{"formula": "PtCu4Zn2", "sg": "No. 71", "xc": "r2SCAN", "magnetic moment [μB per atom]": 0.0}
{"formula": "LiSb2", "sg": "No. 225", "xc": "r2SCAN", "magnetic moment [μB per atom]": 0.0}
{"formula": "BaI2·H2O", "sg": "No. 62", "xc": "r²SCAN+rVV10", "magnetic moment [μB per atom]": 0.0}
{"formula": "InSiHS", "sg": "No. 11", "xc": "r²SCAN+rVV10", "magnetic moment [μB per atom]": 0.0}